Calculated properties

When the decomposition step of surface-bound cyclic CH₂CH₂CH₂CH₂CH₂CH to cyclic CH₂CH₂CH₂CH₂CHCH plus adsorbed H on Mo(111) is calculated with optB88-vdW//rev-vdW-DF2 (remark: not checked against measurements), the ΔE_rxn (species adsorbed separately) is -0.34 eV.
When one Ar atom in low-density amorphous form of SiO₂ (one amorphous cell, at its Si8O8 ring bottleneck, nearest atom 2.74 Å from the center in the gas-free matrix, minimum penetrant–matrix distance Ar–O 2.90 Å) is calculated with PBE0-D3(BJ) on r2SCAN+rVV10 geometries (remark: not checked against measurements; the glass is a bond-switching model), the energy barrier for permeation from the gas phase to the highest saddle point on the most favourable path through the glass is 0.04 eV and the overall diffusion barrier along the optimal minimum-energy path (MEP) through the glass, referenced to the lowest-energy site is 0.30 eV.
When migration of the In(B)–V(B) pair in cubic boron nitride (space group F4̄3m) (path: the lowest for long-range travel, charge -3) is calculated with r²SCAN (remark: a rival form or path lies close; not checked against measurements), the migration barrier at a hydrostatic volumetric strain of -1.5% is 3.440 eV, the migration barrier at a hydrostatic volumetric strain of +1.5% is 3.410 eV, the activation energy for migration in the most favorable orientation, (001) biaxial strain of +2% is 3.233 eV, the migration energy at -1% strain under uniaxial stress along [110], most favorable orientation is 3.479 eV and the migration energy at +1% strain under uniaxial stress along [110], most favorable orientation is 3.403 eV.
When interstitial H at the Σ7 (321)[-111] symmetric tilt grain boundary in CsCl-type NiAl (solute coverage 1.09 atoms/nm²) is calculated with LAK + Landauer transport (remark: the same calculation in r2SCAN missed its lab check on pure metals' clean boundaries; may not be converged), the increase in resistance-area product over the clean boundary is -0.021 fΩ m², the specific resistance is 0.769 fΩ m², the mean electron reflection probability is 44.5 % and the area-normalised Landauer conductance, G/A is 0.5785 ×10¹⁵ S/m².
When the isolated neutral Mg–Ru diatomic system (sign convention: + for a positive Ru end, state: lowest found) is calculated with scalar-relativistic r2SCAN, the μ at 1.8 Å separation is -0.35 D, the μ at 2 Å separation is -0.68 D, the μ at 2.2 Å separation is -0.91 D and the μ at 2.4 Å separation is -0.24 D.
When a N-for-O substitution paired with a missing O atom (N(O)–V(O)) in tetragonal hafnium(IV) silicate (space group I4₁/amd) (in the q = +1 charge state) is calculated with r²SCAN (remark: such values missed their lab check), the initial-state ΔBE(O 1s) vs. defect-free crystal (single atom at r = 3.7 Å from defect center) is 0.50 eV, the initial-state ΔBE(O 1s) vs. defect-free crystal (single atom at r = 3.8 Å from defect center) is 0.50 eV, the initial-state ΔBE(O 1s) vs. defect-free crystal (single atom at r = 3.9 Å from defect center) is 0.32 eV, the ΔEB(O 1s) relative to the perfect crystal (initial state, mean of 2 atoms 4.0 Å from the defect centre) is 0.14 eV, the initial-state ΔBE(Si 2p) vs. defect-free crystal (single atom at r = 4.6 Å from defect center) is 0.54 eV and the initial-state ΔBE(O 1s) vs. defect-free crystal (single atom at r = 5.4 Å from defect center) is 0.71 eV.
When the reaction Mo((CH3)3CN)2(HN(CH3)2)N* → Mo((CH3)3CN)2N* + HN(CH3)2* on Mo/N-terminated β-Mo2N(001) is calculated with RPBE//rev-vdW-DF2 (remark: this method puts whole depositions too far uphill; the program warned about an electronic state), the ΔE_rxn (species adsorbed separately) is -0.83 eV.
When CH₃NH(ads) → CH₃(ads) + NH(ads) on Mo₃Si(110) with Si termination is calculated with r2SCAN+rVV10//rev-vdW-DF2 (remark: not checked against measurements), the ΔE_rxn (species adsorbed separately) is -0.16 eV.
When the 12 O atoms (those within 4 Å of the defect) at an O vacancy (charge 0; the missing O was bonded to 4 Zn; nearest metals Zn at 1.5 Å, Zn at 1.9 Å, Zn at 2.2 Å, Zn at 2.3 Å and Zn at 3.3 Å) in amorphous In-Zn-O with In:Zn = 1:3 is calculated with r²SCAN (remark: not checked against measurements; a learned potential made the glass; includes a lasting rearrangement of the glass), the average O 1s XPS binding-energy shift (initial-state approximation, referenced to the same atoms without the defect) is 0.01 eV.
We ran rev-vdW-DF2//r2SCAN+rVV10 on the reaction MoCl5 → MoCl4* + Cl* at a full inhibitor layer of 3-hexyne (bound by hexyne + H* → C6H11*; 2.7 per nm²), less one molecule per cell, on amorphous MoO₃ with an OH density of 4.1 nm⁻², as a model of native Mo oxide (1.46 nm² of surface per supercell) (remark: not checked against measurements; one patch of a glass that a learned potential made; the top may be a constrained point on the way into the layer) and found that its TS energy relative to separated reactants is -0.46 eV, its activation barrier from the adsorbed state is 0.27 eV and its change in transition-state energy due to the inhibitor (inhibited − uninhibited, most favorable site on each) is 0.29 eV.
We ran r2SCAN-D4//ωB97X-D3(BJ) on gaseous SnH(vinyl) (name: hydrido(vinyl)tin) (remark: not checked against measurements) and found that its IE_v is 8.31 eV, its first adiabatic ionization energy (cation relaxes to a rearranged structure) is 6.49 eV, its vertical electron affinity EA_v is 1.16 eV, its adiabatic electron affinity (EA_a) is 1.27 eV and its vertical detachment energy (VDE) of the anion is 1.24 eV.
We ran r²SCAN on an In atom (bonded to 5 O; 3.12 Å from the defect) at interstitial H (charge +1; as a hydroxyl; nearest metals Zn at 2.4 Å, Zn at 2.5 Å, Zn at 2.6 Å, Zn at 2.6 Å and Zn at 2.7 Å) in amorphous In-Zn-O with In:Zn = 1:5 (remark: such values missed their lab check, which had only other elements; a learned potential made the glass; includes a lasting rearrangement of the glass) and found that its ¹¹⁵In NQCC (C_Q) is -109 MHz and its ηQ is 0.32.
When a B-for-O substitution (B(O)) in rock-salt magnesium monoxide (charge state +3, B relaxed off-center, resembling an interstitial–vacancy pair) is calculated with r²SCAN, the on-site force constant of B along the softest direction is 23.8 eV/Å², the B self-force constant in the principal direction of intermediate stiffness is 25.2 eV/Å² and the on-site IFC of B (stiffest axis) is 25.2 eV/Å².
When the gas-phase dissociative ionization e⁻ + AlMe(NH2) → AlMe + NH2⁺ + 2 e⁻ is calculated with ωB97M-V//ωB97X-D3(BJ) (remark: not checked against measurements), the thermochemical reaction threshold ΔE(0 K) is 13.95 eV.
We ran ωB97X-D3(BJ) on an intermediate of the gas-phase ligand exchange WH2Cp2 + AlH3 → WH3Cp + AlH2Cp (singlet, with both the reactant and the product bonds) and found that its ΔS with respect to the free reactants at 298 K and 1 bar is -155.7 J/(mol K), its W···Al separation in the additional bonding contact between the reactants is 3.06 Å, its W-Al Mayer bond order (extra bond between the reactants) is 0.24 and its net Hirshfeld charge on the first reactant moiety is 0.17 e.
When niobium-doped 2H-MoTe₂ (P63/mmc) at a doping level of 4.1×10²⁰ atoms/cm³ (3.12% Mo-site substitution) (non-SOC calculation, bulk layered phase, ordered array of charge-neutral dopants, undoped lattice constants from r2SCAN+rVV10) is calculated with LAK on r2SCAN+rVV10 geometries (remark: not checked against measurements; the sampled k-points may miss some valleys), the hole Fermi energy (Ev − EF) with the acceptors replaced by host atoms and their holes compensated by jellium is 0.106 eV.
We ran r2SCAN-D4//ωB97X-D3(BJ) on the gas-phase dissociative electron attachment e⁻ + ScH2(OH) → ScH(OH) + H⁻ (remark: not checked against measurements) and found that its thermochemical reaction threshold ΔE(0 K) is 2.28 eV.
When the reaction [C6H5N]H* + HfCl4 → [C6H5N]HfCl3* + HCl at a full inhibitor layer of aniline (bound by aniline + OH* → C6H6N* + H2O; 3.9 per nm²) on amorphous Ta2O5 with 4.7 OH per nm² (1.27 nm² cell, gas at 10 Pa) is calculated with transition-state theory on ωB97M-V//r2SCAN+rVV10 (remark: not checked against measurements; one patch of a glass that a learned potential made; the slab has a lower form; with estimated vibrations), the activation energy of the reaction from the adsorbed state, from the local Arrhenius slope at 250 °C is 1.86 eV, the base-10 logarithm of the unimolecular rate constant from the adsorbed state in s⁻¹ at 250 °C is -4.8, the base-10 logarithm of the reverse rate coefficient in s⁻¹ at 250 °C is 10.6 and the log10 of the fraction of impinging molecules that react at 250 °C is -15.8.
We ran harmonic transition-state theory on rev-vdW-DF2 on SiHI(ads) → SiH(ads) + I(ads) on CoSi(100) with mixed Co/Si termination (remark: this method missed its lab check on barriers; a bond is so stretched that an adsorbate may be little more than its pieces) and found that its log10(kf/s⁻¹) at 200 °C is 9.2, its log10(kf/s⁻¹) at 300 °C is 9.7 and its log10(kf/s⁻¹) at 400 °C is 10.0.
When the reaction Al(acac)* + 2 F* → Al vacancy + AlF2(acac)(g) at a top Al atom (originally bonded to 3 O and 3 F) on fluorinated α-phase Al₂O₃(0001) with 15.3 F per square nanometre (periodic surface cell, 1.37 nm² in area) is calculated with rev-vdW-DF2//r2SCAN+rVV10 (remark: not checked against measurements), the E_des of the etch product is 1.35 eV.
We ran r2SCAN+rVV10 on one Co atom on free-standing monolayer 1T-ZrS2 with two S vacancies, one in each face and as close as they can be (at the transition state for passing through) and found that its atom-to-midplane distance of the sheet is 0.43 Å, its Co Bader charge is -0.51 e, its Hirshfeld spin population of Co, N↑ − N↓ is 1.29 Bohr magnetons, its total spin moment of the cell is 1 Bohr magnetons, its shortest cobalt–zirconium distance is 2.31 Å and its shortest cobalt–sulfur distance is 2.40 Å.
When AlH₂Br(ads) → AlHBr(ads) + H(ads) on Al₃Sc(111) with mixed Al/Sc termination is calculated with harmonic transition-state theory on rev-vdW-DF2 (remark: this method missed its lab check on barriers), the log10(kf/s⁻¹) at 200 °C is 13.0, the log10(kf/s⁻¹) at 300 °C is 13.1, the log10(kf/s⁻¹) at 400 °C is 13.1, the 300 °C reverse rate constant per site at unit coverages, log10(k/s⁻¹) is 9.1 and the log₁₀ of the surface reaction probability per collision from the gas phase at 300 °C is 0.0.
We ran ωB97M(2)//PBE0-D3(BJ) on the gas-phase reaction MoOF4 + SiH4 → Mo(O)HF3 + SiH3F (remark: not checked against measurements) and found that its single-step enthalpy barrier at 298 K from separated reactants is 91.4 kJ/mol.
We ran rev-vdW-DF2//r2SCAN+rVV10 on the etch step HCl(g) → Cl (on 3 W) + H (on 3 W) (HCl breaking its H-Cl bond) on bare WC(0001), ending in W (0.88 nm² cell) (remark: not checked against measurements) and found that its reaction energy from the separated reactants to the product is -3.00 eV.